When Ti$_{3}$Ta$_{3}$Mn$_{6}$Ge$_{5}$Si (space group P$\bar{6}$2m, no. 189) (double counting: fixed, bands: r2scan, kelvin: 600) is calculated with r2SCAN+DMFT at 600 K with a fixed double counting, paramagnetic, the maximum persistent local magnetic moment along one axis in the paramagnetic state (DMFT) is 0.80 μ_B.

We ran G0W0 from r2SCAN, before the exciton on V2O5 (space group Pnma) and found that its calculated QP gap E$_{g}$ (G₀W₀, no e–h interaction) is 3.70 eV.